DFT results

We ran r²SCAN+rVV10//rev-vdW-DF2 on the reaction CH3CH(CH3)OH* → CH3CH(CH3)O* + H* on Ru(0001) precovered with 1.3 hfac per nm² (1.59 nm² cell, hfac: hexafluoroacetylacetonate) (remark: the same calculation in rev-vdW-DF2 missed its lab check on clean surfaces' barriers; the barrier may be too high, as the path starts above the reactants' lowest state; the clean surface's cell may differ in width) and found that its difference in gas-referenced transition-state energy between the covered and clean surfaces (covered − clean) is -0.12 eV.
We ran rev-vdW-DF2 on the bond-breaking step HCOOH* → CHOH* + oxygen adatom on molybdenum (110) with a preadsorbed (CH3)3CN density of 2.9 nm⁻² (supercell area of 1.75 nm²) (remark: this method missed its lab check on clean surfaces' barriers; the clean surface's cell may differ in width) and found that its difference in gas-referenced transition-state energy between the covered and clean surfaces (covered − clean) is 0.42 eV.
We ran optB88-vdW//rev-vdW-DF2 on the reaction Rh(acac)(cod)* → Rh(CH3C(O)CHC(CH2)O)(cod)* + H* on Rh(111) precovered with 11.4 Al per nm² (1.57 nm² cell, acac: acetylacetonate, cod: 1,5-cyclooctadiene) (remark: the same calculation in rev-vdW-DF2 missed its lab check on clean surfaces' barriers; the layer has a lower arrangement that the search missed; the surface itself rearranges; the search may have missed a lower arrangement of the layer; it binds differently on the clean surface) and found that its difference in gas-referenced transition-state energy between the covered and clean surfaces (covered − clean) is -0.58 eV.
When the reaction H2O* + F* → HF* + OH* on Ir(211) precovered with 12.8 F per nm² (1.09 nm² cell) is calculated with optB88-vdW//rev-vdW-DF2 (remark: the same calculation in rev-vdW-DF2 missed its lab check on clean surfaces' barriers; the layer rearranges into a higher form than its reference, and a lower one may exist; it binds differently on the clean surface; the clean surface's value is doubtful), the difference in gas-referenced transition-state energy between the covered and clean surfaces (covered − clean) is 0.51 eV.
We ran optB88-vdW//rev-vdW-DF2 on the dissociation of Si3H8* into SiH3SiHSiH3* and H* on the Si-terminated (112) surface of tetragonal WSi2 precovered with 9.6 Si/nm² (supercell area of 1.24 nm²) (remark: the same calculation in rev-vdW-DF2 missed its lab check on clean surfaces' barriers; it binds differently on the clean surface) and found that its difference in gas-referenced transition-state energy between the covered and clean surfaces (covered − clean) is -0.26 eV.